Computed values

r²SCAN+rVV10 gives BiAs (space group R3m, no. 160) a magnetic moment per atom of 0.00 μB/atom. r²SCAN gives Li9BaZn3 (space group C2/m) (remark: the magnetic order is undecided) a magnetic moment per atom of 0.06 μB/atom. r²SCAN gives the Sr2GdBiO6(11-1) surface (space group P21/c, no. 14) a surface formation energy of 1.11 J/m². r²SCAN predicts that LaYO2(O2) (space group Cm, no. 8) has a static dielectric constant κ of 14.3. r²SCAN predicts that Ga2SiS (space group I-42d, no. 122) has a BTE-calculated LTC along the a axis at room temperature using r2SCAN of 12.91 W m-1 K-1, a κ_ph(300 K) parallel to b from the Peierls–Boltzmann equation at the r²SCAN level of 12.91 W m-1 K-1, a lattice thermal conductivity along [001] at room temperature obtained by solving the BTE with r2SCAN force constants of 13.53 W m-1 K-1, a phonon mean free path at 50% cumulative lattice thermal conductivity at room temperature (BTE, r2SCAN) of 180.7 nm, a direction-averaged phonon thermal conductivity of the isotopically pure crystal at room temperature from the Boltzmann transport equation with r2SCAN of 13.30 W m-1 K-1 and a Γ_4ph/Γ_total of heat-carrying phonons at room temperature (r2SCAN, BTE) of 8.8 %. r²SCANh predicts that cubic double perovskite Sr2AlNbO6 has a ΔE_f of -3.31 eV atom⁻¹. r²SCAN+rVV10 predicts that BaSn3S4 (space group P21/c, no. 14) (temperature: 300) has a largest principal value of the r2SCAN BTE lattice thermal conductivity tensor at room temperature of 0.74 W m-1 K-1, a direction-averaged phonon thermal conductivity of the isotopically pure crystal at room temperature from the Boltzmann transport equation with r2SCAN of 0.59 W m-1 K-1, a Γ_4ph/Γ_total of heat-carrying phonons at room temperature (r2SCAN, BTE) of 23.4 %, a phonon mean free path at 50% cumulative lattice thermal conductivity at room temperature (BTE, r2SCAN) of 3.9 nm, a BTE-calculated LTC along the a axis at room temperature using r2SCAN of 0.57 W m-1 K-1 and a κ_ph(300 K) parallel to b from the Peierls–Boltzmann equation at the r²SCAN level of 0.46 W m-1 K-1. a fit to the RPA's screening (on r²SCAN's bands) predicts that GaAl3P4 (space group P-43m, no. 215) has a range-separation parameter of 1.21 Å⁻¹. r²SCAN+rVV10 gives BaCd (space group Pm-3m) a magnetic moment per atom of 0.00 μB/atom. HSE gives Ag2MgSiSeS3 (space group Cm, no. 8) a calculated minimum direct band gap of 2.42 eV. HSE gives Sc2UO6 (space group P42/mnm, no. 136) a calculated minimum direct band gap of 4.00 eV, a ρ of 6.12 g/cm3 and a signed distance to the hull of all other phases (positive above) of -11 meV atom⁻¹. r²SCANh, of the electrons alone, at long wavelengths predicts that BaGe2O5 (space group P21/c, no. 14) has an index of refraction of 1.795 and an optical anisotropy Δn of 0.110. r²SCAN+rVV10 predicts that the (101) surface of TiZnAl2 (space group P4/mmm) has a WF of 4.15 eV. HSE predicts that Ge3AsP2 (space group C2/m, no. 12) has a calculated minimum direct band gap of 1.21 eV. r²SCAN predicts that filled β-manganese Mo3Co2N has a magnetic moment per atom of 0.50 μB/atom. r²SCAN, quasi-harmonic to first order predicts that epsilon-FeSi has an average linear CTE at room temperature (r2SCAN) of 8.4 ppm/K, a mean α_L (r²SCAN, 300–1000 K) of 9.3 ppm/K, a Grüneisen γ (300 K, r²SCAN) of 1.45 and a thermal pressure coefficient αK_T at room temperature calculated with r²SCAN of 4.70 MPa/K. When it is measured, the linear thermal expansion coefficient is 12.7 10⁻⁶/K (293 to 1343 K).